First-principles data

crystal & case & functional & remark & ¹⁷O NMR quadrupolar coupling parameter C_Q [MHz] \\
\hline
non-crystalline InGaZnO$_{4}$ formed by cooling at 3 kelvin per picosecond & O atom (bonded to 2 In, 1 Ga and 1 Zn; 3.39 Å from the defect) at an O vacancy (charge 0; the missing O was bonded to 1 Ga and 2 Zn; nearest metals Zn at 1.5 Å, Ga at 1.7 Å, Zn at 1.9 Å, Zn at 3.2 Å and Zn at 3.5 Å) & LAK on r2SCAN geometries & such values missed their lab check; a learned potential made the glass & 2.32 \\